Calculated properties

* amorphous In-Zn oxide (In:Zn = 2:1), O atom (of a hydroxyl; neighbours Zn at 1.96 Å (which has 4 O), In at 2.30 Å (6 O), In at 2.30 Å (5 O); H at 0.975 Å; 0.98 Å from the defect) at interstitial H (charge +1; as a hydroxyl; nearest metals In at 2.6 Å, Zn at 2.6 Å, In at 2.7 Å, In at 2.7 Å and In at 3.0 Å): LAK ΔSCF on r²SCAN geometries (remark: a learned potential made the glass; includes a lasting rearrangement of the glass; without the cell's charged background, about 0.2 eV higher per unit of positive charge) core-level O 1s binding-energy shift (relative to its element's mean in the defect-free film) 2.04 eV
* model 2 of the amorphous SiO2/amorphous InGaZnO4 heterostructure, O atom (bonded to 1 H at 0.98 Å and 1 Si at 1.66 Å with an angle of 115°; bonded to the added H; 0.4 Å into the amorphous InGaZnO4 from the interface) at an O vacancy with added 2 H (charge +4; 0.2 Å into the amorphous SiO2 from the interface) in a stack: HSE06 ΔSCF (remark: atoms' shifts narrowly missed their lab check; one small model of the interface; atoms move off their sites; the passivant doesn't stay bonded at the defect) core-level O 1s binding-energy shift (relative to the same atom without the defect) 3.27 eV